Calculated properties

Formula	Symmetry	Case	Theory	Remark	Hole effective mass (harmonic mean over directions) [m_0]
GaAl3AsSb3	No. 8	under biaxial strain of +2% in the (100) plane, other dimensions fixed	DFT-PBEsol	doubtful: the gap is so narrow that the bands may be inverted	0.084
VReS4	-	two-dimensional structure	DFT-PBEsol	-	1.850
Cs2Cd2Sb2SeS5	Cm	-	PBE+D3(BJ)	-	0.624
BaCdFeH6	No. 216	-	DFT (LDA)	doubtful	6.392